Computed values

* one strontium atom on free-standing monolayer 1H-MoS2 with oxygen in place of one sulfur of the upper face, adsorption site on approach from below: r²SCAN+rVV10 (remark: the spin state depends on the k-mesh) Hirshfeld moment of Sr 0.02 μB, net spin moment 2 μB